{"compound": "diamond cubic Si", "space_group": "Fd-3m", "system": "C on Si's site next to Zn on Si's site, charge 0, spin 1, about C3v symmetry, nucleus: Si with 4 Si at 2.35 to 2.37 Å, 2.35 Å from the atom with the most spin, mean of 6 alike", "method": "PBEsol on HSE06 geometries", "integrated spin magnetization in the atom's Voronoi volume [electrons]": 0.041}
{"compound": "4H-SiC", "space_group": "P63mc", "system": "Si on C's site next to a vacancy of C, 4H polytype, charge -1, spin 1/2, on the quasi-cubic site of C and the quasi-cubic site of C, about C1 symmetry, nucleus: Si with 4 C at 1.87 to 1.89 Å, 3.17 Å from the atom with the most spin", "method": "HSE06", "integrated spin magnetization in the atom's Voronoi volume [electrons]": 0.005, "integrated s spin density inside the atomic PAW sphere [electrons]": 0.002, "p-projected spin magnetization within the atom's PAW sphere [electrons]": 0.001}